Formula; Symmetry; Case; Theory; Remark; Result
Rh4GaLiO8; F-43m, #216; -; r²SCAN; -; "energy above hull 11 meV/atom; cohesive energy 4.75 eV/atom; density 6.73 g/cm³"
ReSm2O5; P4/n, #85; -; r²SCAN; -; highest polar longitudinal frequency 776 cm-1
Zn2SeS; R3m, #160; -; r²SCAN; -; "strongest infrared line 260 cm-1; strongest infrared line's intensity 350 km/mol; total infrared intensity 916 km/mol; highest polar longitudinal frequency 333 cm-1"
VTaAg6S8; P-4m2, #115; free holes; HSE06 + spin-orbit coupling; -; "Seebeck coefficient at 900 K (doping 1e+18 per cm³) 731 μV/K; Seebeck coefficient at 900 K (doping 1e+19 per cm³) 533 μV/K; Seebeck coefficient at 900 K (doping 1e+20 per cm³) 336 μV/K; Seebeck coefficient at 900 K (doping 1e+21 per cm³) 145 μV/K"
tetradymite (Bi2Te2S); R-3m, #166; calculated at 300 K; r2SCAN+rVV10; -; "median speed (heat carriers along the best direction) 1.1 km/s; median lifetime (heat carriers along the best direction) 21 ps"
YInP2O8; I-4m2, #119; -; r²SCAN; -; "rms displacement along one axis at 0 K (Y) 0.033 Å; rms displacement along one axis at 0 K (In) 0.034 Å; rms displacement along one axis at 0 K (P) 0.038 Å; rms displacement along one axis at 0 K (O) 0.056 Å"
AgTi2; I4/mmm, #139; -; r²SCAN; -; "resistivity rise at 300 K 0.36 % per K; resistivity at 77 K 3.6 μΩ cm; resistivity of 8nm wire along best of three axes at 300 K 29 μΩ cm; current weighted mean free path at 300 K 7.4 nm; Drude lifetime at 300 K 14 fs; electronic thermal conductivity by Wiedemann Franz at 300 K 33 W/(m K)"
lithium chromate; R-3, #148; electrons as charge carriers; r2SCAN + spin-orbit coupling; The electrons are so heavy that they may hop rather than move in bands, which the calculation assumes; "Seebeck coefficient at 900 K (doping 1e+18 per cm³) -886 μV/K; Seebeck coefficient at 900 K (doping 1e+19 per cm³) -688 μV/K; Seebeck coefficient at 900 K (doping 1e+20 per cm³) -490 μV/K; Seebeck coefficient at 900 K (doping 1e+21 per cm³) -290 μV/K"
monoclinic double perovskite strontium yttrium niobate; -; free holes; HSE06 + spin-orbit coupling; The holes are so heavy that they may hop rather than move in bands, which the calculation assumes; "Seebeck coefficient at 600 K (doping 1e+18 per cm³) 864 μV/K; Seebeck coefficient at 600 K (doping 1e+19 per cm³) 666 μV/K; Seebeck coefficient at 600 K (doping 1e+20 per cm³) 468 μV/K; Seebeck coefficient at 600 K (doping 1e+21 per cm³) 270 μV/K"
sodium orthoborate; P21/c, #14; -; r²SCAN; -; computed least direct gap 3.82 eV
tungsten trioxide; Pbcn, #60; -; r²SCAN; has imaginary modes; "most imaginary phonon frequency -24 cm-1; highest phonon frequency 1077 cm-1"
In2Ca5Sb6; Pbam, #55; -; r2SCAN+rVV10; -; "rms displacement along one axis at 298 K (Ca) 0.116 Å; rms displacement along one axis at 298 K (In) 0.115 Å; rms displacement along one axis at 298 K (Sb) 0.109 Å"
magnesium selenide; R3m, #160; -; r2SCAN+rVV10 and r2SCAN; -; "largest longitudinal e 0.40 C/m²; largest longitudinal d 8.7 pC/N; largest shear d 12.7 pC/N; size of hydrostatic d 0.4 pC/N; largest longitudinal g 133 mV m/N; largest thickness coupling k2 3.2 %"
Ba3Sb4; Fdd2, #43; -; r2SCAN+rVV10; -; non-polar reference's energy above the crystal 110 meV/atom
ZnCu2SiTe2S2; Fmm2, #42; -; r²SCAN; -; highest polar longitudinal frequency 444 cm-1
AlNi2Hf2Sb; I-42d, #122; -; HSE06 + spin-orbit coupling; -; "undoped Seebeck coefficient (300 K) -460 μV/K; undoped Seebeck coefficient (600 K) -283 μV/K; undoped Seebeck coefficient (900 K) -235 μV/K"